First-principles data

rev-vdW-DF2 gives AlH2I/CoAl(110) with mixed Al/Co termination (remark: some starts fell apart, so it may be short-lived) a shortest bond from adsorbate Al to surface Co of 2.32 Å, a shortest bond from adsorbate Al to surface Al of 2.79 Å, a shortest bond from adsorbate H to surface Co of 1.53 Å, a longest Al-H bond length within the adsorbate of 2.03 Å and a Al-I bond length within the adsorbate of 2.47 Å.